{"formula": "OsTa8", "sg": "R-3", "xc": "r²SCAN", "ΔEf [eV/atom]": -0.16}
{"formula": "K4Bi2O5", "sg": "P-1", "xc": "G0W0 from r2SCAN", "calculated G₀W₀ quasiparticle band gap [eV]": 4.56}
{"formula": "MgAgAs-type AuScSn", "case": "compare: mixture", "xc": "RPBE against the same mixture relaxed again", "RPBE formation energy with respect to the mixture of competing phases [meV atom⁻¹]": -123}
{"formula": "Ta3Al2C", "sg": "P4132", "case": "(110) surface", "xc": "r²SCAN", "surface formation energy [J/m2]": 2.51}
{"formula": "LaP3O9 (lanthanum polyphosphate)", "sg": "C2221", "observed": "LaP3O9 (amorphous): density = 3.26 g/cm³ (melt-quenched glass)", "xc": "r2SCAN+rVV10", "crystal density [g cm⁻³]": 3.48, "ΔE vs. competing phases [meV atom⁻¹]": -2, "atomization energy per atom [eV/atom]": 5.88}
{"formula": "SrGa2O4 (strontium gallate)", "sg": "P6322", "xc": "r2SCAN+rVV10", "crystal density [g cm⁻³]": 4.66, "ΔE vs. competing phases [meV atom⁻¹]": 96, "atomization energy per atom [eV/atom]": 5.18}
{"formula": "K3VO4 (tripotassium orthovanadate)", "sg": "I-42m", "case": "(001) slab", "xc": "r²SCAN", "remark": "perhaps lowered by a distortion", "surface formation energy [J/m2]": 0.31}
{"formula": "LaMg2Pd(100) surface", "sg": "Cmcm", "xc": "r²SCAN", "WF [eV]": 3.20}
{"formula": "Li2S3Te", "sg": "P21/c", "xc": "r2SCAN+rVV10", "magnetic moment [μB/atom]": 0.00}
{"formula": "CeNi2Sn2", "sg": "P4/nmm", "xc": "r²SCAN", "crystal density [g cm⁻³]": 8.27, "ΔE vs. competing phases [meV atom⁻¹]": 5, "atomization energy per atom [eV/atom]": 4.50, "density of states at the Fermi level [per eV per atom]": 0.65}
{"formula": "MoO32Sn3Zr12", "sg": "I-43m", "xc": "r²SCAN", "crystal density [g cm⁻³]": 6.37, "ΔE vs. competing phases [meV atom⁻¹]": 54, "atomization energy per atom [eV/atom]": 6.87}
{"formula": "HgMg2Te3", "sg": "Cc", "xc": "G0W0 with spin-orbit coupling", "calculated electronic band gap [eV]": 2.21}